DFT results

Q: What does vdW-DF-C09 give for AgBiCl4 (space group C2/m) (remark: doubtful)?
A: The hole mass (harmonic mean over directions) is 1.688 m_e.

Task: estimate the PBE result for HfNbO4 (space group No. 166).
Answer: density of states within about 0.2 eV of the Fermi level 0.966 states/eV per atom

Q: What does HSE06 give for trigonal ZrPtS$_2$Se$_2$ (space group P3m1)?
A: The calculated smallest direct gap is 1.632 eV.

Q: What does PBE+D3(BJ) give for SnSSe (space group P-3m1) (remark: doubtful)?
A: The static permittivity is 18.

Q: What does rSCAN give for B1 rubidium iodide (at 1.5 gigapascals)?
A: The hole mass (harmonic mean over directions) is 1.014 m_e.

Task: estimate the PET-OMat-S (machine-learned potential) result for trigonal NbBGe$_2$ (space group P3m1).
Answer: elastic constant C44 29.96 GPa, Poisson's ratio (Hill average) 0.332, longitudinal speed of sound in a polycrystal 4.646 km/s, transverse speed of sound in a polycrystal 2.329 km/s and elastic Debye temperature 299.8 K

Q: What does PBEsol give for trigonal MgCoAsCl (space group P3m1)?
A: The density of states within about 0.2 eV of the Fermi level is 0.767 states/eV per atom, the mean Fermi velocity is 2.688 10⁵ m/s, the spin polarisation near the Fermi level is -64.15 % and the largest spin moment on one atom is 1.727 μB.

Q: What does PBE give for Bi2FeAlO6 (space group R-3) (-1% biaxial strain in the (0001) plane)?
A: The lattice constant a is 5.525 Å, the lattice constant c is 13.37 Å, the density is 8.409 g/cm³, the mean distance to the nearest neighbour is 2.029 Å, the shortest distance from O to its first shell of neighbours is 1.927 Å and the longest distance from O to its first shell of neighbours is 2.049 Å.